| Compound | Space group | Case | Method | Remark | Result | measured |
|---|---|---|---|---|---|---|
| CPb3 | P-4m2 | - | BLYP | doubtful: it includes the strain energy of another functional's geometry | formation energy per atom 0.79 eV/atom | - |
| HfS6SnSr2 | P-3m1 | - | mBJ | - | computed Eg^dir 1.568 eV | - |
| MgNaSb | P4/nmm | - | LDA | - | modulus of rigidity (Hill average) 17.13 GPa; VRH-averaged elastic modulus E 43.49 GPa; elastic tensor component C11 70.38 GPa; elastic tensor component C12 7.76 GPa; elastic tensor component C13 17.03 GPa | - |
| scandium aluminate | Cm | -2.4% uniaxial strain parallel to [001] | PBEsol | - | first-shell O bond distance (max.) 2.143 angstrom; average transverse strain 0.605 % | - |
| AlGaP2 | Cm | -1.2% uniaxial strain parallel to [010] | SevenNet-l3i5 (machine-learned potential) | - | energy difference ΔE with respect to the unstrained lattice 1.056 meV per atom; uniaxial stress (tension positive) -1.346 GPa | - |
| MgSeSnTe | P3m1 | keeping the PbMgSeTe lattice | PBE | - | minimum optical phonon frequency ω_min at the Γ point (imaginary modes negative) 32.81 cm^-1; ⟨ε∞⟩ 8.003; mean long-wavelength refractive index 2.829 | - |
| Cu3GaLiNi3 | Amm2 | - | MACE-MPA-0 (machine-learned potential) | - | modulus of rigidity (Hill average) 45.94 GPa; VRH-averaged elastic modulus E 122.3 GPa; VRH Poisson's ratio 0.331; aggregate compressional wave velocity VP 4.810 km/s; polycrystalline transverse sound velocity 2.419 km/s; ΘD (elastic) 355.5 K | - |
| Ru2Co2Ni | R3m | - | PBEsol | - | computed Eg 0.00 eV | - |
| NbMnB4 | Pmmm | +3% uniaxial strain along [010], other dimensions held | MACE-MPA-0 (machine-learned potential) | - | energy difference ΔE with respect to the unstrained lattice 7.304 meV per atom; uniaxial stress (tension positive) 9.122 GPa | - |
| Li2CoCuO4 | I-4m2 | - | PBEsol | - | D_calc 5.098 g/cc; average nearest-neighbour interatomic distance 1.930 angstrom; lattice parameter along the a axis 3.943 angstrom; c-axis lattice parameter 8.394 angstrom; average distance from the Co site to its 6 nearest neighbors 1.944 angstrom | - |
| N8Si3Zr3 | Pm | - | MACE-MPA-0 (machine-learned potential) | - | atomic volume 13.5 Å^3/atom | - |
| chromium nitride | P6_3/mmc | - | PBEsol | - | formation energy per atom -0.73 eV/atom | CrN (Fm-3m): formation enthalpy = -123.1 kJ/mol (298 K) |
| GaInTe2 | R-3m | - | LDA | without LO-TO splitting | highest optical phonon frequency at Γ 141 cm^-1 | - |
| GeSSeSn | Pm | biaxially strained by -1.5% in the (001) plane | r²SCAN+rVV10 | - | atomic volume 23.8 Å^3/atom | - |
| MgSn2CdS4 | Cmmm | at 6 GPa | r²SCAN | - | electronic DOS in a window of about ±0.2 eV centered on the Fermi energy 0.134 states/eV per atom | - |
| CuGa5S8 | P-42m | - | PET-OMat-S+D3(BJ) (machine-learned potential) | - | elastic tensor component C44 41.76 GPa; VRH Poisson's ratio 0.232; aggregate compressional wave velocity VP 4.923 km/s; polycrystalline transverse sound velocity 2.910 km/s; ΘD (elastic) 352.5 K | - |
| Nb2O5Rb | Cmmm | biaxially strained by -1.5% in the (001) plane | r²SCAN | - | first-shell Nb bond distance (max.) 2.132 angstrom; strain perpendicular to the (001) plane 0.309 % | - |
| ReS2Se2W | P-6m2 | +2% uniaxial strain parallel to [1-100] | LDA | - | DOS at EF 0.442 states/eV per atom | - |
| AlInLi2 | Fm-3m | - | PBE | - | computed Eg 0.00 eV | - |
| FePt2Ni9 | P4/mmm | - | CHGNet 0.3.0 (machine-learned potential) | - | atomic volume 11.7 Å^3/atom | - |
| CdSnTe3 | R3m | - | PBE | - | atomic volume 30.9 Å^3/atom | - |
| Ca3InMnO6 | C2/c | - | PBE+U | - | atomic volume 12.8 Å^3/atom | - |
| Ba2SrTi2SnO9 | Cmmm | - | mBJ | doubtful | hole effective mass (harmonic mean over directions) 1.540 m_0 | - |
| C3Ge | P-6m2 | keeping the SiC3 lattice | PBE+D3(BJ) | - | computed Eg 0.00 eV | - |
| SiPCl | P1 | - | PBE+D3(BJ) | doubtful: it relaxed to a cell whose proportions differ from the given one's by over 8% | computed Eg^dir 0.762 eV | - |
| MoReS4 | R3m | pressure: 1.5 GPa | r²SCAN+D3(BJ) | - | atomic volume 17.4 Å^3/atom | - |
| GaIn2N5Sc2 | R3m | - | MACE-MPA-0 (machine-learned potential) | without LO-TO splitting | highest optical phonon frequency at Γ 570 cm^-1 | - |
| AlAs2In5P4 | P3m1 | - | GFN1-xTB (tight binding) | - | bulk modulus K 64 GPa | - |
| Bi2CaMg2 | P-3m1 | biaxially strained by +0.5% in the (0001) plane | PBE | - | electron band mass 0.04 m_0 | - |
| SrInCrO4 | I4mm | - | r²SCAN | not the ground state | largest local magnetic moment (spin contribution) 2.748 μ_B; electronic DOS in a window of about ±0.2 eV centered on the Fermi energy 0.117 states/eV per atom; spin polarization ratio near the Fermi energy 99.53 % | - |
| WCu2Al | Fm-3m | - | PBEsol | doubtful | net magnetic moment μ 0.15 Bohr magnetons per atom | - |
| AsFe2Li2P | P4mm | - | LDA | doubtful: it includes the strain energy of another functional's geometry | formation energy per atom -0.67 eV/atom | - |